Computed values

With r2SCAN, we obtain for a defect pair of a substitutional C impurity at the As site and a substitutional Si impurity at the B site in cubic boron arsenide (0 charge state, C_3v configuration) a mean C–B distance over 3 neighbors of the defect C atom in a 64-site cell with one k-point of 1.718 Å, a bond length r(Si–C) at the defect centre (64-site cell, one-point Brillouin-zone sampling) of 1.906 Å and a net integrated spin magnetization of 0 μ_B.